First-principles data

crystal & system & functional & remark & quadrupole coupling C_Q of ¹¹⁵In [MHz] \\
\hline
amorphous In-Zn-O with In:Zn = 2:1 & In atom (bonded to 5 O; 3.85 Å from the defect) at an O vacancy holding two H (charge +2; as one H on metal and a hydroxyl; the missing O was bonded to 1 In and 2 Zn; nearest metals Zn at 1.7 Å, In at 2.1 Å, Zn at 2.5 Å, In at 3.4 Å and In at 3.5 Å) & LAK on r2SCAN geometries & such values missed their lab check, which had only other elements; a learned potential made the glass & -192 \\
amorphous In-Zn-O with In:Zn = 1:2 & In atom (bonded to 6 O and 1 H; to 6 O without the defect; 1.91 Å from the defect) at interstitial H (charge -1; as H on metal; nearest metals Zn at 1.6 Å, In at 1.9 Å, Zn at 2.1 Å, Zn at 2.6 Å and Zn at 3.2 Å) & HSE06 on r2SCAN geometries & such values missed their lab check, which had only other elements; a learned potential made the glass; usually not the lowest form at this charge & -181 \\